DFT results

ferroelectric orthorhombic hafnium(IV) oxide, point defect N_O, charge 0, spin 1/2, on the O site with 3 Hf at a mean 2.10 Å, about C1 symmetry, nucleus: O with 3 Hf at 2.03 to 2.14 Å, 2.81 Å from the atom with the most spin by DFT-HSE06 (remark: the electron may be partly the host's own) -> smallest-magnitude principal value of the ¹⁷O hyperfine tensor -5.34 MHz, principal component of A(¹⁷O) with the second-largest magnitude -5.44 MHz, ¹⁷O principal hyperfine coupling constant (largest in magnitude) -17.4 MHz, core-polarization contribution to the ¹⁷O isotropic hyperfine coupling constant 3.05 MHz
InGaZnO4 in a low-density amorphous state at 5.53 g/cm³, O atom (bonded to 2 In and 1 Ga; 2.79 Å from the defect) at interstitial H (charge -1; as H on metal; nearest metals In at 1.7 Å, Ga at 2.9 Å, In at 2.9 Å, Ga at 3.4 Å and Ga at 3.5 Å) by LAK on r²SCAN geometries (remark: such values missed their lab check; a learned potential made the glass; usually not the lowest form at this charge; includes a lasting rearrangement of the glass) -> ¹⁷O quadrupolar coupling constant C_Q 3.83 MHz
isolated neutral Ar–Os diatomic system, lowest electronic state found, relative to the separate atoms by scalar-relativistic MP2 (remark: not checked against measurements; lacks spin-orbit coupling, which matters here) -> E_int at R = 1 Å 139.2 eV, E_int at R = 1.1 Å 87.58 eV, E_int at R = 1.2 Å 56.30 eV, E_int at R = 1.3 Å 36.68 eV, E_int at R = 1.4 Å 24.11 eV, E_int at R = 1.5 Å 16.00 eV
clean Ru(0001), Ru atom (in C9H10O3Ru; bonded to 4 C and O, and to 2 Ru of the surface) of reacted tricarbonyl(2,3-dimethylbutadiene)ruthenium (split into C8H10O2Ru (on Ru) and CO (on Ru)), coverage 0.99 per nm² by PBEsol ΔSCF on r²SCAN+rVV10 geometries (remark: its lab check passed, but had no case like this; other products may be lower; less sure for a transition metal in a compound) -> Ru 3d5/2 core-level binding energy relative to EF (calibrated against one experimental peak) 280.16 eV, Ru 3d5/2 core-level shift with respect to the substrate line 0.17 eV
Mo6 on F-terminated α-Al2O3(0001) (bridging F density 15.3 nm⁻²), lowest form found, unreacted with the surface by rev-vdW-DF2 (remark: the same calculation in r2SCAN+rVV10 missed its lab check; rests on an intact structure that is metastable against reacting with the surface) -> dissociation energy for loss of one atom as an isolated adatom 4.99 eV
first intermediate in the cleavage of the Si–Ge bond of the SiGe cluster model Si(GeH3)(OH)2-GeH3 by H2F3⁻ in water, 3 further explicit waters, etchant at 1 mol/L, associative path; at this point: adduct by B3LYP-D4/C-PCM -> interatomic distance r(Si-Ge) for the bond to the departing group 2.395 angstrom, new Si–F bond length 1.731 angstrom, angle between the newly formed bond and the leaving-group bond 93 degrees
gaseous RhI, name: rhodium monoiodide by ωB97M-V//ωB97X-D3(BJ) (remark: a ground state's spin is unsure) -> ΔE_relax (cation, neutral geometry → cation geometry) 0.01 eV
monoclinic HfZrO4 (hafnium zirconate) (space group Pc), point defect Ga_Hf, net spin 2 μB at charge +1 and 1 μB at charge 0, in a metastable form at charge +1 by DFT-HSE06 (remark: the same atoms are lower as another defect; the host also self-traps holes; such energies were too low in their lab check) -> vertical valence-band-to-defect transition energy, initial charge +1 1.72 eV